Simulation summary

Formula; System; Functional; Sc–O(leaving group) Wiberg bond index; IAO atomic charge at the Sc centre [e]; IAO-derived partial atomic charge on the O being displaced [e]
second intermediate (Int2) in aqueous F⁻ cleavage of the Sc-O bond in the ScF₂(H₂O)-OSc(OH)₂(H₂O) Sc₂O₃ cluster model; "3 further explicit waters, etchant at 1 mol/L, a path on which the metal first binds the new group; at this point: with the bond whole and a new group other than water on the metal"; ωB97M-V/SMD//B3LYP-D4; 0.20; 1.44; -0.69
second transition state in the aqueous cleavage of the Sc-O bond of Sc(OH)2(H2O)-OSi(OH)3 (a cluster model of a silicate of Sc) by HF with H3O⁺; "3 further explicit waters, etchant at 1 mol/L, its parts already together, a path on which the metal first binds the new group; at this point: 2 H transfers"; ωB97M-V/SMD//B3LYP-D4; 0.34; 1.42; -0.96
fourth transition state in the aqueous cleavage of the Sc-O bond of Sc(OH)2(H2O)-OSi(OH)3 (a cluster model of a silicate of Sc) by H2O2 (keeping its O-O bond); "3 further explicit waters, etchant at 1 mol/L, a path on which the metal first binds the new group; at this point: Sc-O breaks"; ωB97M-V/SMD//B3LYP-D4; 0.07; 1.37; -0.90